Formula	Space group	Case	Theory	Remark	Result
zinc and zirconium co-doped GaN, rocksalt phase, at 8.33% and 8.33% of the cation sites, respectively	-	stress-free, one quasi-random Ga40Zn4Zr4N48 cell	r2SCAN+rVV10	not checked against measurements	unit-cell parameter a 4.264 Å
cubic palladium	#225	N–vacancy complex, N next to 5 Pd, including the vacancy's formation, N taken from N2 gas	RPBE on rescaled r2SCAN geometries	not checked against measurements; run without spin, though r2SCAN would give the crystal moments	dissolution energy neglecting zero-point vibrations 2.35 eV; E_sol incl. r2SCAN ZPE 2.37 eV
adsorbed NF3 on a hydroxylated wurtzite ZnO(10-10) slab with 3.0 terminal OH, 3.0 bridging OH and 3.0 H2O per square nanometre	-	coverage 0.75 per nm², intact	RPBE-D3//r2SCAN+rVV10	not checked against measurements; at best metastable, as a reacted form is lower in r2SCAN+rVV10	adsorption energy (negative if bound) -0.13 eV
w-aluminum nitride	-	Ta incorporated on the Al sublattice (Ta_Al), in its lowest form at each charge	HSE06	not checked against measurements	formation enthalpy change ΔHf of the defect (q = +2, EF = E_VBM) at -1.5% hydrostatic volumetric strain 129 meV; formation enthalpy change ΔHf of the defect (q = +2, EF = E_VBM) at +1.5% hydrostatic volumetric strain -124 meV; change in defect formation energy at -2% biaxial strain in the (001) plane for charge state +2, with the Fermi level at the VBM -1 meV; change in defect formation energy at +2% biaxial strain in the (001) plane for charge state +2, with the Fermi level at the VBM 0 meV; change in defect formation energy at -1% strain under uniaxial stress along [100] for charge state +2, most favorable orientation, Fermi level at the VBM -10 meV; change in defect formation energy at +1% strain under uniaxial stress along [100] for charge state +2, most favorable orientation, Fermi level at the VBM 4 meV
c-silicon	-	substitutional Te (Te_Si), in its lowest form at each charge	r2SCAN	-	V_rel (q = 0) 10.9 Å³; dE_f/dε for biaxial strain in the (001) plane, tension positive, q = 0 -84 meV/%; strain coefficient of the formation energy for uniaxial stress along [110], tension positive, charge state q = 0 -39 meV/%
amorphous gallium-zinc oxide (1:1 Ga:Zn)	-	Ga atom (bonded to 4 O; 3.16 Å from the defect) at an O vacancy holding one H (charge -1; as H on metal; the missing O was bonded to 2 Ga and 2 Zn; nearest metals Ga at 1.5 Å, Ga at 1.6 Å, Zn at 1.9 Å, Zn at 2.4 Å and Zn at 2.9 Å)	LAK on r2SCAN geometries	such values missed their lab check; a learned potential made the glass; metals trap two of the electrons, and in HSE06 such forms are almost never as stable as charge +1	quadrupole interaction constant C_Q of the ⁷¹Ga nucleus 21.7 MHz
AlF2I* → AlFI* + F* on Al/Rh-terminated RhAl(110)	-	-	RPBE//rev-vdW-DF2	a pose with a barely broken bond is lower	activation energy from the adsorbed reactant 0.57 eV
reaction HCOOH* + O* → HCOO* + OH* on Mo(110) precovered with 10.7 O per nm²	-	1.12 nm² cell	harmonic transition-state theory on optB88-vdW//rev-vdW-DF2	the same calculation in rev-vdW-DF2 missed its lab check on clean surfaces' barriers; the layer has a lower arrangement that the search missed	log10 of the site-normalized backward rate constant in s⁻¹ at unit coverages, 300 °C 6.7
CoH(PF3)2* dissociation into CoH(PF3)* and PF3* on Co(0001)	-	-	RPBE//rev-vdW-DF2	this method puts whole depositions too far uphill; a ligand is bound by another atom than usual	ΔEr (each adsorbed species calculated separately) -0.10 eV
cubic titanium nitride	#225	in tension along [210], other stresses relaxed	r2SCAN	not checked against measurements; in r2SCAN an instability sets in before the peak	ε_eng at peak tensile stress 15 %
bond-switching model of amorphous SiO2 at normal density	-	one Ar atom, at one cell's lowest site, centred 2.89 Å from the nearest atom of the undisturbed glass, closest contact Ar to O 2.98 Å, at rest	r2SCAN+rVV10	the glass is a bond-switching model	Bader charge on Ar 0.00 e; largest shift in position of a host atom 0.11 Å; glass-network distortion energy ΔE_dist 0.02 eV
amorphous InGaZnO4 with 6.9 OH per nm²	-	reaction O-GaCl2* + H2O → O-GaCl(OH)* + HCl (co-reactant's ligand exchange; following O-H* + GaCl3 → O-GaCl2* + HCl; the grafted Ga is bonded to one O and one OH of the surface), 1.16 nm² cell	r2SCAN+rVV10	one patch of a glass that a learned potential made	energy of the slab's highest occupied state with respect to vacuum prior to reaction -7.42 eV; pre-reaction slab LUMO (vs. vacuum) -5.24 eV; out-of-plane dipole moment change per cell from the starting surface to the transition state (outward positive) 0.35 e Å